{"formula": "CuAgBa₂S₂F₂", "sg": "#115", "xc": "r²SCAN", "per-atom electron population of the occupied Ag(4d) states": 9.8, "barycentre of the filled part of the Ag 4d band referenced to the valence band edge E_v [eV]": -3.91, "per-atom electron population of the occupied Ba(5p) states": 5.9, "barycentre of the filled part of the Ba 5p band referenced to the valence band edge E_v [eV]": -12.57, "per-atom electron population of the occupied Cu(3d) states": 9.9, "barycentre of the filled part of the Cu 3d band referenced to the valence band edge E_v [eV]": -1.33}